Computed values

amorphous As31Te69 by r2SCAN with HSE06's shift (remark: a learned potential made the glass) -> refractive index (1550 nm) 4.605
amorphous silicon-selenium (38 at.% Si and 62 at.% Se) by r2SCAN with HSE06's shift (remark: a learned potential made the glass) -> refractive index (1550 nm) 2.162
amorphous silicon-selenium-sulfur (17 at.% Si, 17 at.% Se and 66 at.% S) by r2SCAN with HSE06's shift (remark: a learned potential made the glass) -> refractive index (1550 nm) 1.990
amorphous Ge32Te56Se12 by r2SCAN with HSE06's shift (remark: a learned potential made the glass) -> refractive index (1550 nm) 4.041
amorphous silicon-selenium (24 at.% Si and 76 at.% Se) by r2SCAN with HSE06's shift (remark: a learned potential made the glass) -> refractive index (1550 nm) 2.206
amorphous germanium-tellurium-selenium-sulfur (26 at.% Ge, 11 at.% Te, 45 at.% Se and 18 at.% S) by r2SCAN with HSE06's shift (remark: a learned potential made the glass) -> refractive index (1550 nm) 2.465
amorphous germanium-silicon-tellurium (32 at.% Ge, 33 at.% Si and 35 at.% Te) by r2SCAN with HSE06's shift (remark: a learned potential made the glass) -> refractive index (1550 nm) 4.176
amorphous germanium-tellurium-selenium (35 at.% Ge, 44 at.% Te and 21 at.% Se) by r2SCAN with HSE06's shift (remark: a learned potential made the glass) -> refractive index (1550 nm) 3.846